Simulation summary

Compound  Symmetry  Functional  Remark  Formation energy [eV per atom]  expt.
InPb2VO6  Amm2  DFT-LDA  -  -1.99  -
SnHfSrBaO6  P4/nmm  DFT (PBE)  doubtful: it includes the strain energy of another functional's geometry  -2.74  -
PtCo2Fe  Pmmm  AM05  doubtful: it includes the strain energy of another functional's geometry  -0.02  -
VScAs2  R-3m  DFT (PBEsol)  -  -0.80  -
Ni4GeSi3  R3  DFT (PBEsol)  -  -0.42  -
NbWS2Se2  Cm  PBE+D3(BJ)  -  -0.89  -
NbTiO4  P2_1/c  SevenNet-0 (machine-learned potential)  -  -2.62  -
In6P4SbAs  Cm  DFT (PBE)  doubtful: it includes the strain energy of another functional's geometry  -0.19  -
Al2NiLa  Cmmm  LAK  doubtful: it includes the strain energy of another functional's geometry  -0.51  -
Al3PAs2  P3m1  PET-OMAD-S (machine-learned potential)  -  -0.47  -
GeS  Fm-3m  r2SCAN meta-GGA  doubtful: it includes the strain energy of another functional's geometry  -0.14  GeS (Pnma): formation enthalpy -69 kJ/mol (298 K)
SnInCu  P3m1  DFT (PBE)  -  0.10  -